Compound	Functional	Remark	Result
gas-phase reaction PtF5 → PtF4 + F	r2SCAN-D4//PBE0-D3(BJ)	not checked against measurements; spin-orbit coupling is treated only roughly	bond dissociation enthalpy at 298 K 153.7 kJ/mol
gas-phase reaction AsCl2(OEt) → AsCl2 + OEt	ωB97M-V//PBE0-D3(BJ)	not checked against measurements	bond dissociation enthalpy at 298 K 304.4 kJ/mol; Gibbs energy of reaction at 298 K and 1 bar 248 kJ/mol; Gibbs energy of reaction at 500 K and 1 bar 208 kJ/mol; Gibbs energy of reaction at 700 K and 1 bar 169 kJ/mol